According to r²SCAN, MgRhPdZn (F-43m) has a lattice parameter a of 6.101 Å, a mass density of 8.747 g/cm3, an average nearest-neighbor distance of 2.642 Å and a smallest interatomic separation of 2.642 Å.